DFT results

barium lead indium nitride BaPbIn2N2 (space group Imma) by DFT-r2SCAN -> near-Fermi-level density of states (DOS, window half-width ≈ 0.4 eV) 0.273 states/eV per atom